Calculated properties

Task: estimate the MACE-MPA-0 (machine-learned potential) result for CoAgRu₆ (P2/m).
Answer: ΔEf 0.28 eV per atom